formula & space group & case & functional & remark & result \\
\hline
bare Cu$_2$O(111) surface & - & surface Cu atom (bonded to O; 3.2 Å below the adsorbate-free surface's top heavy atom; one of 6 alike) beside reacted AlMe3 (split into CH3Al (on O), CH3 (on O) and CH3CuO (with CuO from the slab, with no bond to the surface)), 0.81 nm⁻² coverage & HSE06 ΔSCF on r2SCAN+rVV10 geometries & its lab check passed, but had no case like this; another termination may be more stable; the surface is metastable, as it has a lower form; includes a rearrangement of the slab; other products may be lower; less sure for a transition metal in a compound & core-level Cu 2p3/2 binding-energy shift (relative to the substrate's own line) -0.04 eV \\
amorphous HfAl2O5 & - & reaction Hf-O + H2 → Hf-H + H-O of one molecule with one Hf-O bond, at one 2.09 Å bond picked for a low transition state, with the attacked Hf bonded to 6 O, and the leaving O to 2 Al and 1 Hf at angles of 99° and 111° to the bond & r2SCAN+rVV10 & a learned potential made the glass; other bonds change too; rough, as the saddle's unstable mode wasn't resolved; the attacked bond doesn't fully break & zero-point correction to the transition-state energy (relative to the free gas and the empty glass) 0.22 eV \\
formation of AlI$_2$* and I* from AlI$_3$* on the Al/Co-terminated CoAl(110) slab with CO preadsorbed at a surface density of 6.6 nm⁻² & - & supercell area of 0.91 nm² & optB88-vdW//rev-vdW-DF2 & the same calculation in rev-vdW-DF2 missed its lab check on clean surfaces' barriers; the saddle has no imaginary mode on a rigid slab; the layer rearranges into a higher form than its reference, and a lower one may exist & activation barrier from the adsorbed reactant 0.64 eV; energy of the transition state relative to the gas-phase reactant -0.87 eV \\
(2×1)-reconstructed Si(100) carrying one Cl on every dimer atom & - & etch step (*O)2(*SiCl)SiCl + Cl(g) → (*O)2SiCl2 + *SiCl• (Cl• breaking the Si-Si dimer bond; O inserted in two of its back bonds), 1.18 nm² supercell & HSE06-D3(BJ)//r2SCAN+rVV10 with a CCSD(T) cluster correction & not checked against measurements; without the halogen atom's spin-orbit coupling & adsorption energy before reaction (negative if bound) -0.17 eV \\
interstitial H near the interface of SiO2 on the polar faces of Al0.25Ga0.75N & - & 3.6 Å into the amorphous SiO2 from interface 1, the metal face, (0001), of Al0.25Ga0.75N against SiO2, bonded to 1 O at charge +1, bonded to 1 Si at charge -1 & HSE06 & one site in one model; shallow levels aren't counted; the defect moves or rebonds away from this site; its depth differs with its charge & stable charge with the Fermi level at the VBM of Al0.25Ga0.75N 1 e; stable charge with the Fermi level at the CBM of Al0.25Ga0.75N -1 e \\
subsurface interstitial S under the Si-terminated TaSi2(10-12) surface & - & 1.0 S atoms/nm², most stable site 2.15 to 4.3 Å deep & RPBE on rescaled rev-vdW-DF2 geometries & the same calculation in rev-vdW-DF2 missed its lab check on pure metals; a host atom moved far off its site; metastable, as a structure with a displaced host atom lies over 1 eV lower & absorption energy (S taken from gaseous H2S minus H2, negative if exothermic) 4.74 eV; energy relative to S on the surface 6.44 eV \\
amorphous InGaZnO_x (In/Ga/Zn molar ratio 3/1/2) & - & O atom (bonded to 2 In and 2 Zn; 2.83 Å from the defect) at two interstitial H from a split H2 (charge 0; as one H on metal and a hydroxyl; the metals nearest to either H are Zn at 1.6 Å, Zn at 1.9 Å, Ga at 2.3 Å, Zn at 2.5 Å and In at 2.7 Å) & LAK on r2SCAN geometries & such values missed their lab check; a learned potential made the glass; includes a lasting rearrangement of the glass; the sign means little, as η is near 1 & quadrupole coupling C_Q of ¹⁷O -1.10 MHz \\
single potassium atom adsorbed on a suspended GaSe monolayer & - & - & r2SCAN+rVV10 & depends on the cell's size; not checked against measurements & formation energy when neutral (from bcc K) -0.27 eV \\
gas-phase oxygen transfer Rh(MeCp) + N2O → RhO(MeCp) + N2 & - & - & r2SCAN-D4//ωB97X-D3(BJ) & the same calculation in ωB97M-V missed its lab check on transition metals' reaction enthalpies & reaction enthalpy at 298 K -288.4 kJ/mol \\
O-vacancy defect near the interface of an amorphous SiO$_2$ film on amorphous InGaZnO$_4$ (model #2) & - & 0.5 Å into the amorphous InGaZnO4 from interface 2, total charge 0, reaction: the O vacancy + H2 → 2 H on its cations & r2SCAN + transition-state theory with a kT/h prefactor & one path at one site in one model; not checked against measurements & log10 of the zero-point-corrected forward rate per second (at 125 °C) -1.2; log10 of the zero-point-corrected forward rate per second (at 400 °C) 4.8; log10 of the zero-point-corrected reverse rate per second (at 125 °C) -13.6; log10 of the zero-point-corrected reverse rate per second (at 400 °C) -2.5 \\
HCl-loaded (8.1 per nm²) GaN(10$\bar{1}$0) with one OH bound to each top Ga and one H bound to each top N & - & 0.99 nm² supercell & r2SCAN+rVV10 & a rebuilt layer, which a real surface needn't reach & highest occupied level of the slab's upper half (relative to vacuum) -8.16 eV; lowest unoccupied level of the slab's upper half (relative to vacuum) -5.30 eV \\
adsorbate-free GaAs(110) & - & reaction AsH2C(CH3)3(g) → AsHC(CH3)3* + H* (dissociative adsorption; AsHC(CH3)3 goes to the Ga atom and H to the As atom) at two top atoms that face each other across a trough (bare Ga and bare As), 1.35 nm² supercell & transition-state theory on r2SCAN+rVV10 & this method missed its lab check on barriers & log10 of the rate constant of crossing the barrier in s⁻¹ (from the adsorbed state, 400 °C) 8.8; log10 of the rate constant of crossing the barrier in s⁻¹ (from the adsorbed state, 550 °C) 9.5; log10 of the rate constant of crossing the barrier in s⁻¹ (from the adsorbed state, 700 °C) 10.0 \\
reaction MoH2Cp2* → MoH2(cyclo[CCHCHCHCH])(Cp)* + H* on Mo(321) precovered with 1.8 (Cp) per nm² & - & supercell area of 1.67 nm² & r2SCAN+rVV10//rev-vdW-DF2 & the same calculation in rev-vdW-DF2 missed its lab check on clean surfaces' barriers; any barrier to entering the layer is left out & energy of the transition state relative to the gas-phase reactant -3.26 eV \\
otherwise H-covered Ge(001)-2×1 & - & reaction SiH3CH3(g) → SiH3* + CH3* (dissociative adsorption; SiH3 goes to the Sn atom and CH3 to the Ge atom) at neighbouring atoms of two dimers in one row (bare Ge and bare Sn), 2.56 nm² cell & HSE06-D3(BJ)//r2SCAN+rVV10 & r2SCAN+rVV10 missed its lab check on barriers & activation barrier (from the adsorbed state) 1.34 eV; transition-state energy (relative to the separated reactants) 0.69 eV; reverse barrier 2.33 eV; overall barrier (largest rise from any state to a later one) 1.34 eV \\
gaseous PtH(CH2CHCH2)2Cl & - & - & ωB97X-D3(BJ) & a species has a lower, rearranged form & dipole moment 5.89 D \\
monoclinic ZrO$_2$ & P2$_1$/c & germanium–chlorine defect pair (Ge$_\text{Zr}$–Cl$_\text{O}$), charge-state-specific ground-state geometry & DD-r2SCAN & not checked against measurements & relaxation volume (charge -1, Fermi level at the valence band top) 9.2 Å³; relaxation volume (charge -1, Fermi level at the conduction band bottom) 8.9 Å³; slope of the formation energy with tensile biaxial strain in the (001) plane (charge -1, Fermi level at the valence band top) -284 meV/%; slope of the formation energy with tensile strain under uniaxial stress along [100] (charge -1, Fermi level at the valence band top) -36 meV/% \\
germanium impurity at the (11$\bar{2}$4)[1$\bar{1}$00] symmetric tilt boundary in hexagonal close-packed ruthenium & - & solute on the Ru site 2.6 Å away from the interface plane, boundary area of 0.65 nm² per solute atom & r2SCAN & this method missed its lab check & segregation energy from a substitutional site in bulk Ru (negative if bound) 0.03 eV \\
LaF$_3$(0001) & - & ligand transfer F* + SiFCl3 → Cl* + SiF2Cl2, which hands Cl to a top La atom (originally bonded to 9 F), 1.33 nm² supercell & r2SCAN+rVV10 & not checked against measurements & energy of the most strongly bound state found (relative to the separated reactants) -1.44 eV \\
Pr-doped orthorhombic Pbcn HfO$_2$ with 12.5% of cation sites doped and charge-compensating O vacancies on 3.12% of O sites & - & fully relaxed Hf$_{28}$Pr$_4$O$_{62}$ supercell, one special quasi-random structure & r2SCAN+rVV10 & not checked against measurements; the polar phase is strongly distorted & energy relative to the polar Pca21 phase 65.4 meV per formula unit \\
hydroxylated ZnO(10$\bar{1}$0) (wurtzite) with 3.0 terminal OH, 3.0 bridging OH and 3.0 H$_2$O per square nanometre & - & reaction O-H* + ZrCp(NMe2)3 → O-Zr(C5H5)(NMe2)2* + HNMe2 (first ligand exchange), 1.34 nm² supercell & r2SCAN+rVV10 & not checked against measurements & adsorption energy before reaction (negative if bound) -1.02 eV; reaction energy (from the separated reactants to the separated products) -1.73 eV; reaction energy (from the separated reactants to the adsorbed products, before desorption) -1.98 eV; desorption energy of the gaseous product 0.25 eV \\
hydroxylated α-Al2O3(0001), with 15.3 bridging OH per nm² & - & reaction O-H* + Si(OMe)4 → O-Si(OMe)3* + MeOH (first ligand exchange), 1.37 nm² cell & RPBE//r2SCAN+rVV10 & not checked against measurements & adsorption energy before reaction (negative if bound) 0.43 eV; reaction energy (from the separated reactants to the separated products) 0.56 eV; reaction energy (from the separated reactants to the separated products, at the best site found) 0.42 eV; reaction energy (from the separated reactants to the adsorbed products, before desorption) 0.38 eV; desorption energy of the gaseous product 0.18 eV \\
gaseous Rh(cod) & - & name: (1,5-cyclooctadiene)rhodium & binary-encounter-Bethe (BEB) theory on G0W0 levels//ωB97X-D3(BJ) & not checked against measurements & peak total electron-impact ionization cross section 31.5 Å²; electron energy at the peak of the ionization cross section 69 eV \\
InP & F$\bar{4}$3m & indium vacancy in the core of the 30° In-core Shockley partial, Burgers vector 1/6⟨112⟩, line along ⟨110⟩, glide plane (111), core structure: glide set, with its core atoms paired along the line, one defect per 16.7 Å of line & r2SCAN & a neighbour fills the vacancy at the core or in the bulk & distance of its best site from the core's centre (charge +1) 0.8 Å; excess Voronoi volume of its best site in the clean core (charge +1) 5.0 % \\
amorphous In-Zn mixed oxide with a molar In-to-Zn ratio of 1:5 & - & H atom (neighbours Zn at 1.70 Å (which has 3 O), In at 2.08 Å (5 O); nearest O at 2.86 and 2.87 Å) at an O vacancy holding one H (charge -1; as H on metal; the missing O was bonded to 2 In and 2 Zn; nearest metals Zn at 1.8 Å, In at 2.3 Å, In at 2.4 Å, Zn at 2.7 Å and Zn at 3.6 Å) & r2SCAN & such values missed their lab check, which had only other elements; a learned potential made the glass; it may ionize in a larger cell; metals trap two of the electrons, and in HSE06 such forms are almost never as stable as charge +1 & quadrupole coupling C_Q of ²H 0.051 MHz; field-gradient asymmetry η 0.18 \\